[r2SCAN+SOC] triclinic ordered PtI1.25Br0.75 [P1] (remark: doubtful: it includes the strain energy of another functional's geometry): energy of mixing from PtI2 and PtBr2 in the P21/c structure = 6.146 meV/atom